Calculated properties

Formula  Symmetry  Case  Theory  Remark  Result
gaseous WF5Cl  -  name: chloropentafluorotungsten  ωB97M-V//ωB97X-D3(BJ)  -  Cl(3p) character of the hole left by vertical ionisation 86 %; F(2p) character of the hole left by vertical ionisation 10 %; RMS radius of the orbital vacated by vertical ionization 1.4 Å
non-crystalline In–Ga–Zn oxide with [In]:[Ga]:[Zn] = 10:1:1  -  In atom (bonded to 5 O and 1 H; to 6 O without the defect; 2.14 Å from the defect) at an O vacancy holding one H (charge -1; as H on metal; the missing O was bonded to 4 In; nearest metals In at 2.2 Å, In at 2.2 Å, In at 2.2 Å, In at 2.3 Å and In at 3.6 Å)  r2SCAN meta-GGA  not checked against measurements; a learned potential made the glass; it may ionize in a larger cell; metals trap two of the electrons, and in HSE06 such forms are almost never as stable as charge +1; without the cell's charged background, about 0.2 eV higher per unit of positive charge; with the core hole its sign may differ  In 1s binding energy shift in the initial-state approximation, relative to the In mean in the pristine film 0.19 eV; initial-state In 1s core-level binding energy shift relative to the same atom in the defect-free structure 0.25 eV
amorphous Si2N2O with 1.7 NH2, 3.4 OH and 3.4 NH per nm²  -  C atom (in C5HF6O2, which has no bond to the surface; bonded to H and 2 C) of reacted hexafluoroacetylacetone (enol) (split into C5HF6O2 (with no bond to the surface) and H (on N)), surface coverage 0.85 nm⁻²  PBEsol ΔSCF on r2SCAN+rVV10 geometries  not checked against measurements; one small patch, and a learned potential made the glass; the surface is metastable, as it has a lower form; other products may be lower  C 1s CLS (ref. C bonded to H and 2 C in Hhfac gas) -2.79 eV
methylated amorphous SiO2 with 2.8 Si-CH3/nm² and 1.4 OH/nm² (model of SiOCH)  -  reaction C-H* + RuO4 → C-(RuO4·H)* at a full inhibitor layer of butyltrihydroxysilane (bound by Si(nBu)(OH)3 → SiC4H11O3* + H*; 2.8 per nm²), less one molecule per cell,, simulation cell cross-section 1.45 nm²  r2SCAN+rVV10  not checked against measurements; one patch of a glass that a learned potential made; the slab may have a lower form  saddle-point energy relative to the isolated reactants 0.46 eV; energy barrier with respect to the adsorbed state 1.29 eV; inhibitor-induced shift in transition-state energy (inhibited minus uninhibited surface, each at its best site) -0.32 eV; adsorbed-product state energy with respect to the isolated reactants -1.22 eV
gas-phase dissociative electron attachment e⁻ + SnH2(NMe2)2 → SnH(NMe2)2⁻ + H  -  -  B2GP-PLYP-D3(BJ)//ωB97X-D3(BJ)  not checked against measurements  Eth (thermochemical, 0 K) 0.86 eV
e + SnH(NH2)3 → H + Sn(NH2)3+ + 2e (dissociative ionization, gas phase)  -  -  r2SCAN-D4//ωB97X-D3(BJ)  not checked against measurements; a structure keeps a stray imaginary mode  Eth (thermochemical, 0 K) 9.53 eV
the gas-phase reaction Al(CH3CH(CH3)O)(CH3)2 + cyclo[OSiH2OSiH2OSiH2] → Al(OSiH2OSiH2OSiH2OCH(CH3)2)(CH3)2  -  second reactant: a molecular model of a siloxane ring of three Si; surface modeled: silica  ωB97X-D3(BJ)  the new group bends back onto the metal, which a surface may not allow; the bond is only partly broken in the product  Al···O distance for the cleaved bond in the product 1.96 Å; Mayer bond order (MBO) of the cleaved Al–O bond in the product 0.43; product Al-O bond length (bond formed by the reaction) 1.75 Å; Mayer bond order (MBO) of the newly formed Al–O bond in the product 0.96; product Si-O bond length (bond formed by the reaction) 1.68 Å; Mayer bond order (MBO) of the newly formed Si–O bond in the product 0.92
SH⁻ loss from As(SH)3⁻ to form As(SH)2 in the gas phase  -  -  ωB97M-V//ωB97X-D3(BJ)  not checked against measurements  0 K dissociation energy 1.07 eV
dissociation of adsorbed HN(CH3)2 into adsorbed N(CH3)2 and an adsorbed H atom on Si-terminated PtSi(011) (axes b < a < c)  -  -  RPBE//rev-vdW-DF2  not checked against measurements  energy of reaction with all species adsorbed separately -0.49 eV
electron-impact ion-pair formation from gas-phase IrFCl3 giving IrFCl2⁺ and Cl⁻  -  -  ωB97M-V//ωB97X-D3(BJ)  not checked against measurements; a ground state's spin is unsure  Eth (thermochemical, 0 K) 8.61 eV
formation of CH3C(O)CHC(CH2)O* and H* from acac* on the Mo(111) slab  -  acac: acetylacetonate  rev-vdW-DF2  -  breaking C-H bond distance at the TS 1.55 Å; ν‡ (magnitude of the imaginary frequency, fixed slab) 982 1/cm; Bader charge on the adsorbate in the transition state (net) -1.76 e; ΔE_ZPE‡ for the forward reaction -0.16 eV
oxidative attack of ClO⁻ on the Si–Si bond of the Si(OH)3–SiH3 cluster model of Si in water  -  single-step oxidation in 1 M etchant, 3 extra water molecules treated explicitly  PBE0-D3(BJ)/SMD//B3LYP-D4  this method missed its lab check  Gibbs free energy of activation ΔG‡ at 25 °C for the greatest climb from the reactants or any previously reached minimum 40.5 kJ mol⁻¹; log10 k (Eyring, per bond, k in s⁻¹, 25 °C, 1 M etchant) 5.7
B4C  Cm  interstitial iron (Fe(i))  DD-RSH-CAM  a lower state may be missing; this method missed its lab check on levels  luminescence band width at room temperature for capture of a hole by the defect with charge 0 0.45 eV
amorphous oxide of Ga and Zn in the atomic ratio 1:5  -  O atom (neighbours Ga at 1.85 Å (which has 4 O), Ga at 1.89 Å (4 O), Ga at 1.97 Å (3 O); 3.5 Å from the defect) at an O vacancy holding one H (charge 0; as H on metal; the missing O was bonded to 1 Ga and 3 Zn; nearest metals Ga at 1.6 Å, Zn at 2.0 Å, Zn at 2.1 Å, Zn at 2.8 Å and Ga at 3.2 Å)  HSE06 on r2SCAN geometries  not checked against measurements; a learned potential made the glass; this form is never the stable one in HSE06  ¹⁷O isotropic hyperfine coupling constant -53.8 MHz; ¹⁷O hyperfine coupling Axx (smallest-magnitude principal value) -46.8 MHz; principal ¹⁷O hyperfine coupling constant of intermediate magnitude -47.0 MHz; principal ¹⁷O HFCC (largest in magnitude) -67.5 MHz
first intermediate in the aqueous cleavage of the Si-Ge bond of Si(OSiH3)2(GeH3)-GeH3 (a cluster model of SiGe under its native oxide) by HF  -  3 further explicit waters, etchant at 1 mol/L, associative path; at this point: adduct  ωB97M-V/SMD//B3LYP-D4  -  Wiberg bond order between the central Si and the leaving Ge 0.89; IAO charge on the central Si atom 1.20 e; intrinsic atomic orbital (IAO) charge of the departing germanium 0.15 e; Wiberg index of the Si–F bond just formed 0.43
alpha-Al2O3  -  interstitial ruthenium (Ru(i)), total magnetic moment 1 μB for q = -1 and 0 μB for q = -2  DD-r2SCAN  one charge is never the lowest (negative U); such values missed their lab check  Franck–Condon shift dFC in charge state -1, from the geometry of charge state -2 1.81 eV; Huang-Rhys parameter for charge state -1, from the relaxed geometry of charge state -2 53; effective mode energy in charge state -1, one-dimensional -1/-2 configuration coordinate 28 meV; Franck–Condon shift dFC in charge state -2, from the geometry of charge state -1 1.92 eV; Huang-Rhys parameter for charge state -2, from the relaxed geometry of charge state -1 45; effective mode energy in charge state -2, one-dimensional -1/-2 configuration coordinate 37 meV
the reaction Al(CH3)ClF* → Al(CH3)F* + Cl* on Al-terminated Al3Ti(110)  -  -  harmonic transition-state theory on r2SCAN+rVV10//rev-vdW-DF2  the same calculation in rev-vdW-DF2 missed its lab check on barriers  log10 of the forward rate constant in s⁻¹ at 200 °C 10.0; log10 of the forward rate constant in s⁻¹ at 300 °C 10.5; log10 of the forward rate constant in s⁻¹ at 400 °C 10.8; log₁₀(k_−1/s⁻¹), reverse step, per site with θ = 1 for each reacting adsorbate, T = 300 °C 12.3; log10 of the fraction of gas-phase collisions with the surface that lead to reaction at 300 °C 0.0
180° domain wall parallel to (11-20) in ZnS (wurtzite, P6_3mc)  -  armchair IDB  r2SCAN+rVV10  -  mean bond distance around Zn atoms in the domain interior 2.326 Å; average length of the bonds formed by Zn at the domain boundary 2.323 Å; Zn mean bond length (moving domain wall, transition state) 2.316 Å
gas-phase reaction HfI4 + Si(NH2)3 → HfI3 + SiI(NH2)3  -  second reactant: a molecular model of a K centre, which is a threefold Si with an unpaired electron; surface modeled: silicon nitride  transition-state theory with Eckart tunneling on r2SCAN-D4//ωB97X-D3(BJ)  not checked against measurements; in ωB97M-V at 300 °C it's limited by collisions, so only an upper bound; the pair has a much lower bound form, so the molecule may stay on the site instead; another of the model's groups binds in the highest saddle, which may lie too low; overstated, as the saddle lies below the reactants; the pair may be trapped as a complex; strong spin-orbit coupling is left out  log10 k_HPL at 100 °C (k in cm³/molecule/s) -11.0; log10 k_HPL at 200 °C (k in cm³/molecule/s) -10.5; log10 k_HPL at 300 °C (k in cm³/molecule/s) -10.3; log10 k_HPL at 400 °C (k in cm³/molecule/s) -10.5
decomposition of surface-bound AlCl2 to surface-bound AlCl and chlorine adatom on Ir(111)  -  -  harmonic transition-state theory on RPBE//rev-vdW-DF2  -  log10 of the forward rate constant in s⁻¹ at 200 °C 8.7; log10 of the forward rate constant in s⁻¹ at 300 °C 9.4; log10 of the forward rate constant in s⁻¹ at 400 °C 9.9; log₁₀(k_−1/s⁻¹), reverse step, per site with θ = 1 for each reacting adsorbate, T = 300 °C 11.0
non-crystalline In–Ga–Zn oxide with [In]:[Ga]:[Zn] = 1:2:1  -  In atom (neighbours O at 2.14, 2.15, 2.26 and 2.26 Å; H at 2.23 Å; nearest metal Zn at 3.02 Å; 1.71 Å from the defect) with the most spin in its sphere at an O vacancy holding one H (charge 0; as H on metal; the missing O was bonded to 2 In, 1 Ga and 1 Zn; nearest metals In at 1.7 Å, Zn at 1.9 Å, Ga at 2.5 Å, In at 2.7 Å and Zn at 3.9 Å)  r2SCAN meta-GGA  a learned potential made the glass; this form is never the stable one in HSE06  s-like net spin within the atom's PAW radius 0.094 electrons; p contribution to the atom's net spin in its projector augmented-wave (PAW) sphere 0.057 electrons; d-orbital spin population in the atom's PAW sphere 0.005 electrons
Ga3≡N• dangling bond near the Si3N4/polar GaN interfaces  -  0.9 Å into the GaN from interface 2, the N face, (000-1), of GaN against Si3N4, total charge 0, reaction: N• + H2 → N-H + H  r2SCAN meta-GGA  one path at one site in one model; the released atom ends up bonded, not free; an end point may not be fully relaxed; not checked against measurements  relative energy of the initial state (zero: separated neutral dangling bond and H2 gas molecule) 0.10 eV; transition-state energy, ETS, with the bare neutral dangling bond and H2 in the gas phase as the energy zero 0.36 eV; ΔEFS vs. DB⁰ + H2(g) -0.50 eV; ΔE(∞), reactants and products each at infinite separation -0.16 eV
CH3/Rh(211)  -  -  rev-vdW-DF2  this method missed its lab check on binding energies  ΔG_ads (harmonic approximation, 200 °C, 10 Pa) -1.23 eV; ΔG_ads (harmonic approximation, 300 °C, 10 Pa) -0.99 eV; ΔG_ads (harmonic approximation, 400 °C, 10 Pa) -0.76 eV
amorphous InGaZnO4  -  O atom (bonded to 2 In and 2 Zn; 2.70 Å from the defect) at an O vacancy (charge 0; the missing O was bonded to 3 In and 1 Zn; nearest metals In at 1.7 Å, Zn at 1.7 Å, In at 2.3 Å, In at 2.6 Å and Ga at 3.6 Å)  HSE06 on r2SCAN geometries  such values missed their lab check; a learned potential made the glass; the sign means little, as η is near 1  C_Q(¹⁷O) 2.34 MHz
bare Si(100) in the p(2×2) buckled-dimer reconstruction  -  Cl atom (bonded to Al, and to Si of the surface; one of 2 alike) of intact adsorbed AlCl3, surface coverage 0.85 nm⁻²  HSE06 ΔSCF on r2SCAN+rVV10 geometries  its lab check passed, but had no case like this  Cl 2p3/2 binding energy (referenced to the vacuum level of the adsorbate-free surface, calibrated to one measured line) 204.82 eV
aqueous-phase reaction between Si(NH2)3(NHBH2) and H2O forming BH2(NH2) and Si(OH)(NH2)3  -  pure water as a continuum only, non-dissociated solutes at 1 mol/L  ωB97M-V/SMD//B3LYP-D4  checked against only a few measurements  change in Gibbs energy on reaction at 25 °C -57.4 kJ mol⁻¹; electronic energy change of the reaction -46.2 kJ mol⁻¹
an interstitial H2 molecule in amorphous In-Ga-Zn oxide (In:Ga:Zn = 5:1:3)  -  mean over sites beside voids  r2SCAN + transition-state theory  a learned potential made the glass; not checked against measurements  log10 of the lowest-barrier hop's rate per second, charge 0, H2 moving to another site, at 100 °C -4.4; log10 of the lowest-barrier hop's rate per second, charge 0, H2 moving to another site, at 250 °C 0.4; log10 of the lowest-barrier hop's rate per second, charge 0, H2 moving to another site, at 400 °C 3.1
O3 on the (001) face of fluorinated monoclinic HfO2 with 7.6 bridging F/nm²  -  undissociated, 0.95 molecules/nm²  rev-vdW-DF2//r2SCAN+rVV10  not checked against measurements; one of several forms of this termination; the surface is metastable, as it has a lower form  adsorption energy (negative if bound) -0.60 eV
CH2CHCH on Al/Rh-terminated RhAl(110)  -  -  rev-vdW-DF2  this method missed its lab check  formation energy referenced to gas-phase CH4 and H2 3.22 eV
Mg interstitial in a-Al2SiO5  -  charge state 0, ground-state site in each structural model, averaged over models  DD-PBE0 on r2SCAN geometries  not checked against measurements; a learned potential made the glass  solution energy relative to a free Mg atom -1.58 eV
LaRhSi  P2_13  relaxed using the r2SCAN functional  HSE06 + Boltzmann transport with a constant mean free path  not checked against measurements  orbital MR (B ⊥ I, Bλ = 100 T nm, three-axis average) 0.59 %; orbital MR (B ⊥ I, Bλ = 1000 T nm, three-axis average) 39 %; longitudinal Lorentz-force magnetoresistance Δρ/ρ0 (three-axis mean, B × mean free path = 100 T nm) 0.26 %; longitudinal Lorentz-force magnetoresistance Δρ/ρ0 (three-axis mean, B × mean free path = 1000 T nm) 11 %
bare W(110)  -  reaction C4H9* + NH3 → C4H10 + NH2* at a full inhibitor layer of butanethiol (bound by BuSH → C4H9* + S* + ½ H2; 2.7 per nm²), 1.48 nm² cell, gas at 10 Pa  transition-state theory on rev-vdW-DF2//r2SCAN+rVV10  r2SCAN+rVV10 missed its lab check on layers' densities and losses; includes a rearrangement of the surface; the loss may only thin the layer  log10 of the net rate per site in s⁻¹ at 150 °C, ignoring competing reactions -5.9; log10 of the net rate per site in s⁻¹ at 250 °C, ignoring competing reactions -4.4; log10 of the net rate per site in s⁻¹ at 350 °C, ignoring competing reactions -3.4; log10 of the net rate per site in s⁻¹ at 450 °C, ignoring competing reactions -2.7